Within r²SCAN ΔSCF on r²SCAN+rVV10 geometries, a Hf atom (bonded to 4 O, and to O of the surface) of intact adsorbed Hf(OEt)4 on amorphous SiO<sub>2</sub> with a surface Si-CH<sub>3</sub> density of 4.1 nm⁻² (adsorbed at an areal density of 0.34/nm²) (remark: its lab check passed, but had no case like this; one small patch, and a learned potential made the glass; its calibration, in a metal, may not carry over; less sure for a transition metal in a compound) is found to have a Hf 4f7/2 BE (vs. E<sub>vac</sub> of the adsorbate-free surface, one-point calibration to experiment) of 20.62 eV.
a short-circuited RhAl(001)/Zn<sub>0.67</sub>Mg<sub>0.33</sub>O(0001)/RhAl(001) capacitor with a wurtzite film and Al-terminated electrodes (8 cation monolayers, ordered supercell with zigzag chains of the less abundant cation, CsCl-type RhAl strained to match the film in-plane, single-domain) was studied in LDA on r²SCAN+rVV10 geometries (remark: not checked against measurements; the electrode is strained by up to 5.8%; an interface reacted; a band edge is near the Fermi level in r2SCAN+rVV10, so carriers may spill into the film), where its E<sub>z</sub> in the film (+z along the out-of-plane polarization) equals 2.9 MV/cm.
oxygen interstitial close to the amorphous SiO<sub>2</sub>/amorphous InGaZnO<sub>4</sub> interface (3.7 Å from interface 1 in a-InGaZnO<sub>4</sub>, bonded to 1 O for q = +2 and to 2 Ga + 1 In for q = -2) was studied in HISS (remark: one site in one model; a metastable level in HSE06; includes a wider rearrangement of the stack; not converged with the cell's size; its depth differs with its charge; the same calculation in HSE06 missed its lab check), where its ε(+2/+1) − E<sub>VBM</sub>, a-InGaZnO<sub>4</sub> equals 2.49 eV and its ε(-1/-2) − E<sub>VBM</sub>, a-InGaZnO<sub>4</sub> equals 2.13 eV.
Within r²SCAN on HSE06 geometries, Mg on Si's site next to Si on N's site in beta-Si3N4 [P63/m] (charge -2, spin 1/2, on the N site with 3 Si at a mean 1.74 Å, about Cs symmetry, nucleus: Si with 4 N at 1.69 to 1.74 Å, 4.14 Å from the atom with the most spin, mean of 2 alike) is found to have a Voronoi spin population of the atom of 0.010 electrons.
a normal Ge–Ge bond in the vicinity of the Ge(001)-GeO<sub>2</sub> interface (model no. 2) (0.0 Å into the Ge from interface 1, total charge 0, reaction: Ge-Ge + HF → Ge-F + H-Ge) was studied in r²SCAN + transition-state theory with a kT/h prefactor (remark: one path at one site in one model; may include a change elsewhere in the stack; not checked against measurements), where its common logarithm of the forward rate coefficient in s⁻¹, with zero-point correction, at 125 °C equals -8.1 and its common logarithm of the forward rate coefficient in s⁻¹, with zero-point correction, at 400 °C equals 0.7.
The recoil ejection of OH from the surface of monoclinic HfO<sub>2</sub>(-111), initially bare, with 0.8 HBr per nm² added (OH launched as a whole along the outward normal, its O having 2 bonds to surface Hf and lying 1.11 Å below the outermost atom, 1.31 nm² surface cell, T = 0 K) was studied in PBEsol on r²SCAN geometries (remark: not checked against measurements), where its energy cost of removing a neutral OH group with both fragment and surface held rigid equals 6.70 eV.
Within r²SCAN+rVV10, the etch step *InF + HF(g) → *InF-F + H (on 1 O) (HF splitting its H-F bond) on fluorinated bixbyite In<sub>2</sub>O<sub>3</sub>(111) surface with 3.4 bridging F/nm² (at a site with one In that starts bonded to O at 2.15, O at 2.16, O at 2.20, O at 2.25, O at 2.27 and F at 2.28 Å, 1.78 nm² cell) is found to have an E<sub>HOMO</sub> − E<sub>vac</sub> of the slab before reaction of -7.26 eV, a LUMO level of the slab before the etch step (E<sub>vac</sub> = 0) of -5.52 eV and a shift in the cell's outward dipole moment in the adsorbed-product state, referenced to the surface before the step of -0.19 e Å.
Si on Hf's site near the interface of monoclinic HfO2(001) on amorphous SiO2 (interface 1, 3.9 Å deep in monoclinic HfO<sub>2</sub>, 7 bonds to O) was studied in TASK (remark: one site in one model; includes a wider rearrangement of the stack; the same calculation in HSE06 missed its lab check), where its effective correlation energy U for defect charge q = 0 equals 4.15 eV.